Calculated properties

one silicon atom incorporated at the iridium lattice site 3.5 Å below the IrSi (011) surface terminated by silicon, axis convention b < a < c / RPBE on rescaled rev-vdW-DF2 geometries (remark: the same calculation in rev-vdW-DF2 missed its lab check on pure metals; a whole plane shifted sideways, so it may depend on the slab's size) / substitution energy E_sub (Si on the Ir site, elemental solid reference states): 1.36 eV
Ti in place of one Pd atom in the top plane of the Pd(100) surface / r2SCAN+rVV10 on rescaled rev-vdW-DF2 geometries (remark: the same calculation in rev-vdW-DF2 missed its lab check on pure metals) / substitution energy E_sub (Ti on the Pd site, elemental solid reference states): -2.71 eV / impurity segregation energy, E(this site) − E(same site type 3.9 Å deep): 0.79 eV
Si in place of one Sc atom 4.9 Å below the Al/Sc-terminated Al3Sc(111) surface / BEEF-vdW on rescaled rev-vdW-DF2 geometries (remark: the same calculation in rev-vdW-DF2 missed its lab check on pure metals) / substitution energy E_sub (Si on the Sc site, elemental solid reference states): 3.14 eV
substitutional Mg at a lattice site 2.3 Å below the stepped Mo(321) surface / BEEF-vdW on rescaled rev-vdW-DF2 geometries (remark: the same calculation in rev-vdW-DF2 missed its lab check on pure metals) / substitution energy E_sub (Mg on the Mo site, elemental solid reference states): 0.86 eV / impurity segregation energy, E(this site) − E(same site type 4.0 Å deep): 0.08 eV